DD-r2SCANH gives ordered Ga0.4Al0.6P [Cm, no. 8] a 50th-percentile optical transition energy of 5.704 eV. PBEsol+D3(BJ) gives a neutral zinc monovacancy (next to 3 S and 1 Te) in ordered ZnS0.8Te0.2 [I-4, no. 82] (30-atom supercell) a computed largest eigenvalue gap in the neighborhood of the Fermi level of 1.967 eV and a computed E_gap (HOMO-LUMO) of 0.000 eV. r2SCAN+rVV10 predicts that a two-dimensional structure of KPb2C2O6F [P6_3/mmc, no. 194] (thickness 1 layer) has an effective mass of electrons of 1.47 m_0. GGA-PBEsol predicts that a thin (101)-oriented layer of TaRu3Ge2 (~11 Å thick, indexed on the ordered crystal's axes) has a work function φ of 4.6 eV. HSE gives a copper atom occupying a cadmium lattice site in CdZn3S2Se2 [Cm, no. 8] (on 1 of 4 sublattice sites) (remark: doubtful: a missing or small moment may come from starting with too little spin, or none) an energy of substitution of 1.9 eV. LDA gives a neutral palladium-on-tellurium antisite (next to 3 Pd) in ZrPdTe4 [P-3m1, no. 164] (24-atom supercell) a density of states N(E) averaged over approximately EF ± 0.4 eV of 0.419 states/eV per atom. GGA-PBEsol gives a cobalt atom occupying an iron lattice site (site 1 of 2) in YbFe2 [P6_3/mmc, no. 194] (12.5% Co doping) (remark: doubtful) a density of states N(E) averaged over approximately EF ± 0.4 eV of 3.501 states/eV per atom and a total spin magnetic moment of the cell of 12.43 Bohr magnetons. r2SCAN+rVV10 gives a manganese atom occupying a zinc lattice site in Cd3ZnS3Te [P3m1, no. 156] (on 1 of 4 sublattice sites) a total spin magnetic moment of the cell of 5 Bohr magnetons and a largest local magnetic moment (spin contribution) of 4.426 Bohr magnetons. GGA-PBEsol predicts that the (11-20) surface of BaSrSbI [R3m] (7.3 Å film) has a computed direct band gap of 0.675 eV. GGA-PBEsol gives Ca4Cd3HgGe4 [I-42m, no. 121] a formation energy from the elements of -0.5 eV per atom. GGA-PBEsol gives an indium atom occupying a silicon lattice site in dimagnesium silicate [P-3m1, no. 164] (on 1 of 6 sublattice sites) an energy of substitution of 7.5 eV. BEEF-vdW predicts that a tin atom occupying a magnesium lattice site (next to 12 Cu, 1 In and 3 Mg) in Mg3Cu8In [P3m1, no. 156] (on 1 of 9 sublattice sites) has a density of states N(E) averaged over approximately EF ± 0.4 eV of 0.342 states/eV per atom. MACE-MPA-0 (machine-learned potential) predicts that a (100) slab of Co2PtNi8 [C2/m, no. 12] (12.3 Å thick film) has an E_surf of 2.9 J m⁻². rVV10 gives InSb2Se [R3m, no. 160] a density of states N(E) averaged over approximately EF ± 0.2 eV of 0.466 states/eV per atom and an average vF of 6.015 10⁵ m/s. r²SCAN gives a neutral phosphorus monovacancy in Ba3As2P [P-62m, no. 189] (36-atom supercell) a mean outward displacement of first-shell atoms from the defect site of -0.467 Å and a maximum change in position of a host atom of 0.467 Å. GGA-PBEsol gives CaCo3B2 [P6/mmm, no. 191] a density of states N(E) averaged over approximately EF ± 0.4 eV of 0.499 states/eV per atom.